Compound & Space group & System & Method & Remark & Computed E_gap [eV] \\
\hline
δ-Al3Ni2 & - & +2.25% shear deformation between [0001] and [11-20] & DFT-PBEsol & - & 0.00 \\
orthorhombic ordered Cs0.75Rb0.25Br & Cmmm & +3% uniaxial strain parallel to [001] & hybrid DFT (HSE06) & - & 5.39 \\
trigonal In3Rh2 & P-3m1 & - & DFT (r2SCAN) & - & 0.00 \\
monoclinic AuI2In & C2/m & - & WC & - & 0.46 \\
orthorhombic ordered Ta0.5Nb0.5N & Fmmm & - & hybrid DFT (HSE06) & - & 0.00 \\
Ga2AlNP2 & I-4m2 & -3.6% biaxial strain in the (001) plane, other dimensions held & hybrid DFT (HSE06) & - & 1.41 \\
tetragonal Pd2RuSc3 & P4/mmm & - & DFT (LDA) & - & 0.00 \\
Sr3CaSb4N4 & Cm & - & hybrid DFT (HSE06) & - & 0.00 \\
MgCd5S2Te4 & P3m1 & at 3 GPa & hybrid DFT (HSE06) & - & 1.12 \\
Y2HfO5 & Cmcm & on the lattice of La2HfO5 & HSEsol+SOC & - & 5.19 \\
orthorhombic CaCrOSe & Pmn21 & in the unit cell of CaCrOS & hybrid DFT (HSE06) & doubtful & 1.16 \\
Ir3Zn & I4/mmm & - & r²SCAN-L & - & 0.00 \\
orthorhombic CaSO4 (anhydrous calcium sulfate) & Pmn21 & - & hybrid DFT (HSE06) & - & 7.78 \\
orthorhombic ordered SrSe0.25Te0.75 & Cmmm & in the unit cell of Ca4SeTe3 & DFT-PBEsol & - & 1.07 \\
tetragonal ordered CaS0.5Se0.5 & P4/mmm & - & SCAN0 & - & 4.18 \\
Ba4SSe3 & Cmmm & +2.4% biaxial strain in the (100) plane, other dimensions held & DFT (LDA) & - & 1.90 \\